{"compound": "Mg3Zn4O7", "space_group": "R3m", "system": "+1% biaxial strain in the (0001) plane", "method": "r²SCAN", "lattice strain Δd/d_0 of the (0001) planes [%]": -0.735}
{"compound": "ordered GaTe₀.₅S₀.₅", "space_group": "#186", "system": "biaxially strained by +2.4% in the (0001) plane", "method": "HSE06+D3", "lattice strain Δd/d_0 of the (0001) planes [%]": -1.074}
{"compound": "rhombohedral perovskite KNbO₃", "system": "biaxially strained by -2% in the (0001) plane", "method": "r²SCAN", "lattice strain Δd/d_0 of the (0001) planes [%]": 1.223}
{"compound": "MgSnBr₆", "space_group": "#148", "system": "biaxially strained by -1.5% in the (0001) plane", "method": "r²SCAN", "lattice strain Δd/d_0 of the (0001) planes [%]": 0.967}
{"compound": "Mg₅ZnO₆", "space_group": "#155", "system": "biaxially strained by -1% in the (0001) plane", "method": "r²SCAN", "lattice strain Δd/d_0 of the (0001) planes [%]": 0.729}
{"compound": "2H-YCuO₂", "space_group": "#194", "system": "biaxially strained by -0.5% in the (0001) plane", "method": "r²SCAN", "lattice strain Δd/d_0 of the (0001) planes [%]": 0.324}
{"compound": "Rh2In2Sn", "space_group": "P-3m1", "system": "-3% biaxial strain in the (0001) plane", "method": "r²SCAN", "lattice strain Δd/d_0 of the (0001) planes [%]": 3.283}
{"compound": "HfZrPtSe₆", "space_group": "#156", "system": "biaxially strained by +0.5% in the (0001) plane", "method": "r²SCAN+rVV10", "lattice strain Δd/d_0 of the (0001) planes [%]": -0.364}
{"compound": "Ga₃Al₂P₂Sb₃", "space_group": "#160", "system": "biaxially strained by +0.5% in the (0001) plane", "method": "HSE06", "lattice strain Δd/d_0 of the (0001) planes [%]": -0.225}
{"compound": "TeP₂O₆F₂", "space_group": "#147", "system": "biaxially strained by +1% in the (0001) plane", "method": "HSE06+D3", "lattice strain Δd/d_0 of the (0001) planes [%]": -1.217}
{"compound": "In₄NAs₃", "space_group": "#160", "system": "biaxially strained by -1.6% in the (0001) plane", "method": "r²SCAN", "lattice strain Δd/d_0 of the (0001) planes [%]": 1.026}
{"compound": "ZnIn4N4S", "space_group": "R3m", "system": "+1% biaxial strain in the (0001) plane", "method": "r²SCAN", "lattice strain Δd/d_0 of the (0001) planes [%]": -0.652}
{"compound": "ordered Sn₀.₂₅Si₀.₇₅", "space_group": "#160", "system": "biaxially strained by +1.6% in the (0001) plane", "method": "r²SCAN", "lattice strain Δd/d_0 of the (0001) planes [%]": -0.639}
{"compound": "Cd5ZnSSe5", "space_group": "R3", "system": "+0.5% biaxial strain in the (0001) plane", "method": "HSE06", "lattice strain Δd/d_0 of the (0001) planes [%]": -0.412}
{"compound": "SnGeSi", "space_group": "#156", "system": "biaxially strained by +1% in the (0001) plane", "method": "r²SCAN", "lattice strain Δd/d_0 of the (0001) planes [%]": -0.409}
{"compound": "MgTe", "space_group": "#166", "system": "biaxially strained by +1% in the (0001) plane", "method": "r²SCAN+D3(BJ)", "lattice strain Δd/d_0 of the (0001) planes [%]": -0.526}